Calculated properties

compound & case & method & remark & result \\
\hline
SiBrCl* on the Si-terminated hexagonal MoSi2(10-11) surface & - & rev-vdW-DF2 & this method missed its lab check; some starts fell apart, so it may be short-lived & formation energy (against HCl(g), SiH4(g), HBr(g) and H2(g)) -2.64 eV \\
cyclo[CCHCH(O)CHCHCH] adsorbed on Rh(211) & - & RPBE//rev-vdW-DF2 & the same calculation in rev-vdW-DF2 missed its lab check & formation energy (against H2O(g), CH4(g) and H2(g)) 8.71 eV \\
CH3C(CH2)C(CH2)(CH3)O adsorbed on Ru(0001) & - & rev-vdW-DF2 & this method missed its lab check & formation energy (against CH4(g), H2O(g) and H2(g)) 3.96 eV \\
P2/Ir(111) adsorption system & - & optB88-vdW//rev-vdW-DF2 & the same calculation in rev-vdW-DF2 missed its lab check & formation energy (against PH3(g) and H2(g)) -3.33 eV \\
adsorbed Al(N(CH3)2)2 on the aluminum-terminated (110) surface of Al3Ta & - & rev-vdW-DF2 & this method missed its lab check & formation energy (against Al(s), CH4(g), NH3(g) and H2(g)) 1.33 eV \\
O_i in a-In-Ga-O (In:Ga = 3:1) & at a site where it rests at charge 0 as a peroxide ion, with O bonded to In at 2.11 Å, In at 2.13 Å, and O bonded to In at 2.12 Å, Ga at 2.14 Å, Fermi level at the conduction band minimum, against ½O2 & r²SCAN & a learned potential made the glass; not checked against measurements, and a related check on crystals missed; a single hole may be bound too weakly; one site in one model & formation energy (charge -1) 0.61 eV \\
molecular O2 trapped interstitially in an amorphous In/Ga/Zn oxide, In:Ga:Zn = 1:2:1 & at a site beside a void where it rests at charge 0 as a triplet O2 molecule, with O bonded to no metal, and O bonded to no metal, Fermi level at the conduction band minimum, against O2 gas & DD-PBE0 & a learned potential made the glass; not checked against measurements, and a related check on crystals missed; without dispersion; one site in one model & formation energy (charge 0) 0.63 eV; formation energy (charge -1) -0.54 eV; formation energy (charge -2) -1.23 eV \\
F_i in a-Ga-Zn-O (Ga:Zn = 2:1) & at a site where it rests at charge -1 as a fluoride ion, with F bonded to Ga at 1.87 Å, Fermi level at the conduction band minimum, against ½F2 & r²SCAN & a learned potential made the glass; not checked against measurements; one site in one model & formation energy (charge -1) -3.54 eV \\
O vacancy in the vicinity of the a-In3GaZn2O8/a-Al2O3 interface & 6.7 Å into the amorphous In3GaZn2O8 from interface 2, at a site bonded to 4 In, Fermi level at the VBM of amorphous In3GaZn2O8, against O2 molecules & r²SCAN & one site in one model; not checked against measurements & formation energy (charge 0) 2.91 eV \\
CH2 adsorbed on Al/Ni-terminated NiAl(110) precovered with 5.3 CH3 per nm² & 0.94 nm² cell & optB88-vdW//rev-vdW-DF2 & the same calculation in rev-vdW-DF2 missed its lab check on clean surfaces & formation energy (against CH4(g) and H2(g)) 1.23 eV; change in adsorption energy from the clean surface (positive if weaker) -0.27 eV \\
adsorbed SiCl2SiCl3 on Si-terminated C54-TiSi2(111) & - & optB88-vdW//rev-vdW-DF2 & the same calculation in rev-vdW-DF2 missed its lab check & formation energy (against HCl(g), SiH4(g) and H2(g)) -5.35 eV \\
one F atom replacing one O atom in amorphous In-Ga-Zn oxide (In:Ga:Zn atomic ratio 2:3:1) & at an O site originally bonded to Ga at 1.88 Å, Ga at 2.02 Å, Zn at 2.12 Å, In at 2.22 Å, Fermi level at the conduction band minimum, against ½F2 and ½O2 & r²SCAN & a learned potential made the glass; not checked against measurements; one site in one model & formation energy (charge +1) -0.71 eV \\